We ran PBEsol ΔSCF on r2SCAN+rVV10 geometries on a Cl atom (in Cl2HSi; bonded to Si; Cl-Si 2.02 Å) of reacted SiHCl3 (split into Cl2HSi (on O) and Cl (on In)) on clean In$_{2}$O$_{3}$(111) (bixbyite, space group Ia-3) (at a coverage of 0.56/nm²) (remark: its lab check passed, but had no case like this; other products may be lower) and found that its core-level Cl 2p3/2 binding energy (from the vacuum level of the adsorbate-free surface, calibrated to one measured line) is 205.61 eV.
When a Cl atom (bonded to Ta of the surface) of reacted SiH3Cl (split into SiH2 (on N and Ta), H (on Ta) and Cl (on Ta)) on distorted cubic TaN(100) without adsorbates (at a coverage of 0.65/nm²) is calculated with r2SCAN ΔSCF on r2SCAN+rVV10 geometries (remark: its lab check passed, but had no case like this; the thin slab distorts; the surface is metastable, as it has a lower form; the slab is probably too thin, so it may be 0.4 eV off; other products may be lower), the core-level Cl 2p3/2 binding energy (from the Fermi level, calibrated to one measured line) is 198.41 eV.
We ran PBEsol ΔSCF on r2SCAN+rVV10 geometries on a Cl atom (in Cl3Ge; bonded to Ge; one of 3 alike) of reacted GeCl4 (split into Cl3Ge (on O) and Cl (on Hf)) on amorphous HfO$_{2}$ with 6.7 OH groups/nm² (at a coverage of 0.84/nm²) (remark: its lab check passed, but had no case like this; one small patch, and a learned potential made the glass; other products may be lower) and found that its core-level Cl 2p3/2 binding energy (from the vacuum level of the adsorbate-free surface, calibrated to one measured line) is 204.62 eV.
When a Cl atom (bonded to Al, and to Cu of the surface; Cl-Al 2.17 Å, Cl-surface Cu 2.56 Å; one of 2 alike) of intact adsorbed Al2Cl6 on adsorbate-free Cu (111) facet (at a coverage of 1.14/nm²) is calculated with RPBE ΔSCF on r2SCAN+rVV10 geometries (remark: its lab check passed, but had no case like this; partly dissociated, with a bond stretched by over 18%; at best metastable, as a reacted form is lower), the core-level Cl 2p3/2 binding energy (from the Fermi level, calibrated to one measured line) is 199.22 eV.
When a Cl atom (in ClOV; bonded to V) of the adsorbed product of the step O-H* + O-VOCl2* → (O)2VOCl* + HCl (earlier: VOCl3 binds at O-H and loses Cl as HCl) on amorphous SiO$_{2}$ with 4.1 OH groups/nm² (at a coverage of 0.69/nm²) is calculated with PBEsol ΔSCF on r2SCAN+rVV10 geometries (remark: its lab check passed, but had no case like this; one small patch, and a learned potential made the glass; the surface is metastable, as it has a lower form; the product may have lower forms), the core-level Cl 2p3/2 binding energy (from the vacuum level of the adsorbate-free surface, calibrated to one measured line) is 205.48 eV.
When a Cl atom (bonded to Al of the surface) of reacted Cl2 (split into Cl (on Al) and Cl (on N)) on bare AlN(10-10) (coverage 1.08 per nm²) is calculated with r2SCAN ΔSCF on r2SCAN+rVV10 geometries (remark: its lab check passed, but had no case like this; other products may be lower), the core-level Cl 2p3/2 binding energy (from the vacuum level of the adsorbate-free surface, calibrated to one measured line) is 203.49 eV.
We ran RPBE ΔSCF on r2SCAN+rVV10 geometries on a Cl atom (in AlCl2; bonded to Al, and to Ta of the surface) of the adsorbed product of the step AlCl3 → AlCl2* + Cl* on adsorbate-free Ta (110) facet (at a coverage of 0.81/nm²) (remark: its lab check passed, but had no case like this; the product may have lower forms) and found that its core-level Cl 2p3/2 binding energy (from the Fermi level, calibrated to one measured line) is 198.99 eV.
When a Cl atom (bonded to W; accepting 2 H bonds from O; one of 3 alike) of intact adsorbed WOCl4 on hydroxylated α-Al2O3(0001), with 15.3 bridging OH per nm² (coverage 0.73 per nm²) is calculated with PBEsol ΔSCF on r2SCAN+rVV10 geometries (remark: its lab check passed, but had no case like this; a bond of the surface opens; less sure, as electrons probably drifted into a level that the hole pulls down), the core-level Cl 2p3/2 binding energy (from the vacuum level of the adsorbate-free surface, calibrated to one measured line) is 203.40 eV.
When a Cl atom (bonded to Si, and to Ti of the surface; one of 2 alike) of intact adsorbed SiHCl3 on hydroxylated anatase TiO$_{2}$(001) at a terminal OH coverage of 4.7 nm⁻² (at a coverage of 0.78/nm²) is calculated with HSE06 ΔSCF on r2SCAN+rVV10 geometries (remark: its lab check passed, but had no case like this; the real surface's full reconstruction is left out), the core-level Cl 2p3/2 binding energy (from the vacuum level of the adsorbate-free surface, calibrated to one measured line) is 204.67 eV.